Simulation summary

formula; theory; remark; result
gas-phase ligand exchange between HfH3Cl and BH3 to form HfH4 and BH2Cl; r2SCAN-D4//ωB97X-D3(BJ); not checked against measurements; ΔrH(298 K) 126.8 kJ/mol
gas-phase reaction CF2C(OH)CHC(CF3)OH → CF3C(O)CHC(CF2)OH + H; optB88-vdW//PBE0-D3(BJ); not checked against measurements; ΔrH(298 K) 269.0 kJ/mol
gas-phase reaction RhHCl2 → RhCl + HCl; CCSD(T)//PBE0-D3(BJ); "not checked against measurements; a ground state's spin is unsure; spin-orbit coupling is treated only roughly; a large T1 diagnostic; the program warned about an electronic state"; ΔH_rxn at 298 K 121.9 kJ/mol
gas-phase formation of W(OH)3F3 and HF from W(OH)2F4 and H2O by protonolysis; CCSD(T)//ωB97X-D3(BJ); the same calculation in ωB97M-V missed its lab check on transition metals' reaction enthalpies; ΔrH(298 K) 15.5 kJ/mol
gas-phase ligand exchange between HfI4 and Al(C2H5)3 to form Hf(C2H5)I3 and Al(C2H5)2I; r2SCAN-D4//ωB97X-D3(BJ); not checked against measurements; ΔrH(298 K) 6.1 kJ/mol
the gas-phase protolysis BBr3 + (CH3)3CNH2 → BBr2NHC(CH3)3 + HBr; r2SCAN-D4//ωB97X-D3(BJ); -; ΔrH(298 K) -64.9 kJ/mol
the gas-phase oxidative addition Pt(CH3)2(CO)2 + SiH2Cl2 → Pt(SiH2Cl)(CH3)2Cl(CO)2; r2SCAN-D4//ωB97X-D3(BJ); "the same calculation in ωB97M-V missed its lab check on transition metals' reaction enthalpies; the path may end in a higher isomer of the product"; ΔrH(298 K) 52.0 kJ/mol
oxidative addition Pt(CH3)2(CO)(g) + H2O(g) → PtH(CH3)2(OH)(CO)(g); PW6B95-D3(BJ)//ωB97X-D3(BJ); "the same calculation in ωB97M-V missed its lab check on transition metals' reaction enthalpies; a species has a lower, rearranged form"; ΔrH(298 K) 58.8 kJ/mol